Calculated properties

compound & space group & case & theory & remark & result \\
\hline
tetragonal ordered ZnSe₀.₈S₀.₂ & No. 82 & temperature: 300 & Boltzmann equation in r²SCAN & - & mean lattice thermal conductivity at 300 K by the Boltzmann equation in r2SCAN 15.63 W/(m K); lattice thermal conductivity in r2SCAN at 300 K in the worst direction 15.2 W/(m K); ratio of the best direction's lattice thermal conductivity to the worst's at 300 K by the Boltzmann equation in r2SCAN 1.05; mean width of the phonons, as a share of their frequency, at 300 K by the Boltzmann equation in r2SCAN 1.18 %; share of the lattice thermal conductivity that is tunnelling between modes at 300 K by the Boltzmann equation in r2SCAN 1.04 % \\
Mg2Al2TeSe4 & P-3m1 & - & rev-vdW-DF2 & - & density 4.07 g/cm³; energy above competing phases 50 meV/atom; states at Fermi level 0.04 per eV per atom \\
orthorhombic Sr₅In₂Bi₆ & No. 55 & - & r²SCAN+rVV10, from the optical spectrum & - & plasma energy of the free electrons 1.47 eV \\
tetragonal ordered Cd₀.₅Zn₀.₅SiP₂ & No. 82 & - & DFT-r2SCAN & - & volume 20.1 Å³ per atom \\
tetragonal LaSnO & No. 129 & (113) surface plane & r²SCAN+rVV10 & - & surface energy 0.89 J/m² \\
Hg2TeSe & P-4m2 & - & r²SCAN+rVV10 & - & formation energy -0.18 eV per atom \\
hexagonal BaCa₂Y₆O₁₂ & No. 174 & - & DFT-r2SCAN & - & electronic permittivity by r2SCAN 3.92 \\
AgCd3InS5 & P1 & (01-2) surface & DFT-r2SCAN & perhaps lowered by a distortion & surface energy 0.41 J/m² \\
orthorhombic Ca₂Rh₂Al & No. 71 & - & DFT-r2SCAN & - & bulk modulus 81 GPa \\
hexagonal TaMnSi & No. 189 & - & DFT-r2SCAN & - & largest atomic moment 2.56 μB; magnetisation 0.00 T; size of the spin polarisation at Fermi level 0.00 %; lead of parallel spins over the best other order -138 meV per magnetic atom \\
AgCoPO4 & P-1 & - & r²SCAN+U with the gap of HSE06, with independent particles & - & film's extinction coefficient k at 193 nm 0.34; film's refractive index n at 193 nm 2.19 \\
cubic Ba₆ThO₈ & No. 225 & - & Boltzmann equation in r²SCAN & - & share of the lattice thermal conductivity that is tunnelling between modes at 300 K by the Boltzmann equation in r2SCAN 23.78 %; ratio of the best direction's lattice thermal conductivity to the worst's at 300 K by the Boltzmann equation in r2SCAN 1.00; lattice thermal conductivity in r2SCAN at 300 K in the worst direction 1.60 W/(m K); mean width of the phonons, as a share of their frequency, at 300 K by the Boltzmann equation in r2SCAN 7.89 %; mean lattice thermal conductivity at 300 K by the Boltzmann equation in r2SCAN 1.60 W/(m K) \\